We ran DFT-HSE06 on the C_{O}–Ti_{Zr} center in monoclinic ZrO2 and found that its total magnetic moment in charge state +4 is 0 Bohr magnetons, its total magnetic moment in charge state +2 is 0 Bohr magnetons and its total magnetic moment in charge state -2 is 0 Bohr magnetons.
When O on N's site in Si2N2O in Cmc21 is calculated with DFT-HSE06, the total magnetic moment in charge state +1 is 0 Bohr magnetons and the total magnetic moment in charge state -1 is 0 Bohr magnetons.
We ran DFT-HSE06 on the Mg_{In}–N_{P} center in cubic InP in F-43m, #216 and found that its total magnetic moment in charge state -1 is 0 Bohr magnetons.
When the Al_{Hf}–Sr_{Hf} center in ferroelectric orthorhombic HfO2 is calculated with DFT-HSE06 (remark: the host may rearrange around Al_Hf–Sr_Hf(0)), the total magnetic moment in charge state 0 is 1 Bohr magnetons.
When Ge on La's site next to a vacancy of La in hexagonal La2O3 in P-3m1 is calculated with DFT-HSE06 (remark: some electrons of Ge_La–v_La(-6) may be the host's own; Ge_La–v_La(-6) may not be converged; Ge_La–v_La can rearrange into a lower defect; the host may rearrange around Ge_La–v_La(-6)), the total magnetic moment in charge state -6 is 0 Bohr magnetons.
When Cd on Ga's site next to Li on Ga's site in wurtzite GaN in P63mc is calculated with DFT-HSE06, the total magnetic moment in charge state -2 is 1 Bohr magnetons and the total magnetic moment in charge state -3 is 0 Bohr magnetons.
We ran DFT-HSE06 on Ca on La's site next to a vacancy of Al in rhombohedral LaAlO3 in R-3c (remark: the host may rearrange around Ca_La–v_Al(+1); a lower state of Ca_La–v_Al(+1) may be missing) and found that its total magnetic moment in charge state +1 is 1 Bohr magnetons.
When the Zn_{Ga}–Vac_{Ga} center in cubic GaAs is calculated with DFT-HSE06 (remark: Zn_Ga–v_Ga can rearrange into a lower defect), the total magnetic moment in charge state -3 is 1 Bohr magnetons and the total magnetic moment in charge state -4 is 0 Bohr magnetons.
When the In_{Si}–Na_{i} center in diamond cubic Si in Fd-3m, #227 is calculated with DFT-HSE06, the total magnetic moment in charge state 0 is 0 Bohr magnetons.
When the Sb_{Si}–Vac_{Si} center in zinc-blende Si0.5Ge0.5 (an ordered alloy) is calculated with DFT-HSE06 (remark: Sb_Si–v_Si(0) can rearrange into a lower defect; Sb_Si–v_Si can rearrange into a lower defect; another spin is within 0.1 eV), the total magnetic moment in charge state 0 is 1 Bohr magnetons.
We ran DFT-HSE06 on In on Sn's site next to Zn on Sn's site in rutile SnO2 in P42/mnm and found that its total magnetic moment in charge state -2 is 1 Bohr magnetons and its total magnetic moment in charge state -3 is 0 Bohr magnetons.
When the Vac_{O}–Vac_{Zr} center in ordered Hf0.5Zr0.5O2 in Pc, #7 (an ordered alloy) is calculated with DFT-HSE06 (remark: the host may rearrange around v_O–v_Zr(+1)), the total magnetic moment in charge state +1 is 1 Bohr magnetons.
We ran DFT-HSE06 on the O_{N}–N_{i} center in wurtzite AlN in P6_3mc, #186 (remark: the host may rearrange around O_N–N_i(+1)) and found that its total magnetic moment in charge state +1 is 1 Bohr magnetons.
We ran DFT-HSE06 on a La_{Zr} center in zircon (ZrSiO4) and found that its total magnetic moment in charge state +1 is 2 Bohr magnetons, its total magnetic moment in charge state 0 is 1 Bohr magnetons and its total magnetic moment in charge state -1 is 0 Bohr magnetons.
When the P_{Si}–Vac_{Si} center in β-Si3N4 is calculated with DFT-HSE06 (remark: P_Si–v_Si(-5) may not be converged; P_Si–v_Si can rearrange into a lower defect), the total magnetic moment in charge state -5 is 0 Bohr magnetons.
When the Ga_{In}–W_{In} center in bixbyite In2O3 in Ia-3, #206 is calculated with DFT-HSE06, the total magnetic moment in charge state +3 is 0 Bohr magnetons.